Calculated properties

crystal	space group	case	functional	calculated minimum direct energy gap [eV]
SrCaAuAs	F-43m	-	N12-SX	0.662
HfSn2S5Se	Cm	-4.5% [001] uniaxial strain	optB86b-vdW	0.796